Calculated properties

1. TaPt3Se8 [P-3m1, No. 164], neutral Pt vacancy (VPt) (site 1 of 2), supercell size: 36 atoms, reference: pure elements: optB88-vdW (remark: doubtful: it includes the strain energy of another functional's geometry) energy of formation 2.91 eV
2. RuPdGaAl [F-43m, No. 216], substitutional Zn on the Ga site (ZnGa), 1 out of 8: DFT-HSE06 (remark: doubtful: it includes the strain energy of another functional's geometry) substitutional energy -0.10 eV
3. Ti3Ga [Pm-3n], neutral Ti vacancy, 32-atom cell: r2SCAN+D3(BJ) density of states within about 0.4 eV of the Fermi energy 1.175 states/eV per atom
4. CaPt2AlSi [P4/nmm, No. 129], (100) facet, 16.5 Å thin film: DFT-r2SCAN surface energy σ 1.17 J/m²
5. In9SnBi2 [P4/mmm, No. 123], neutral In on the Bi site (InBi), supercell size: 24 atoms, reference: pure elements: DFT-r2SCAN (remark: doubtful: the cells may differ in a second way, such as a distortion that only some of them made, so their differences needn't come from the stated change) energy of formation -0.34 eV
6. Sn3Cl8 [P21/c]: DFT-HSE06 calculated electronic band gap 2.77 eV
7. ScCr6Ge6 [P6/mmm, No. 191]: BEEF-vdW density of states within about 0.4 eV of the Fermi energy 0.796 states/eV per atom
8. VCr [Fd-3m, No. 227]: DFT-HSE06 calculated electronic band gap 0.00 eV
9. Mg2Cd4SSe5 [Pm, No. 6], substitutional Sb on the Se site (SbSe) (site 1 of 5), 1 out of 10: mBEEF (remark: doubtful: it includes the strain energy of another functional's geometry) substitutional energy 3.00 eV
10. Ag, substitutional Gd atom (GdAg), 1 out of 27: SOGGA (remark: doubtful) density of states within about 0.4 eV of the Fermi energy 0.339 states/eV per atom, spin polarisation in the vicinity of the Fermi level -15.98 %
11. Ag2GeTe3 [Cc, No. 9], substitutional Nb on the Ge site (NbGe), 1 out of 6: MS-B86bl (remark: doubtful: the moment doesn't fit the electron count, so bands are partly filled on this k-mesh) total spin moment m_s of the cell 0.750 Bohr magnetons, largest single-site spin moment (m_max) 0.480 Bohr magnetons
12. Ca2MgSbBi [Cmc21, No. 36], neutral Sb vacancy (VSb), supercell size: 30 atoms, reference: pure elements: DFT-HSE06 (remark: doubtful: it includes the strain energy of another functional's geometry) energy of formation 3.78 eV
13. ScInMn2O6 [R3, No. 146], substitutional Ge on the In site (GeIn), 1 out of 4: DFT-HSE06 (remark: doubtful) calculated largest gap near E_F 1.048 eV
14. VSb3Se8 [R-3m, No. 166], 2D sheet, 2-layer slab: PBEsol+DMFT largest long-lived d-shell local moment in the paramagnetic state 1.694 Bohr magnetons, largest instantaneous d-electron local moment 2.338 Bohr magnetons
15. ZrSbSe [Immm], (100) surface, 9.4 Å film: DFT-HSE06 calculated electronic band gap 0.00 eV
16. RhCoCuAl3 [Amm2, No. 38], (010) facet, 6.2 Å thin film: MS-B86bl density of states within about 0.2 eV of the Fermi energy 0.385 states/eV per atom